Formula & Space group & Theory & Remark & Formation energy from the elements [eV/atom] \\
\hline
Au3Na5O4 & I4/mmm & PBE+D3(BJ) & doubtful: it includes the strain energy of another functional's geometry & -0.85 \\